With DFT-LDA, we obtain for a neutral N vacancy (site 5 of 6) in InGa5N6 (Pm) (24-atom cell, from the pure elements) (remark: doubtful: it includes the strain energy of another functional's geometry) an E_form of 2.57 eV.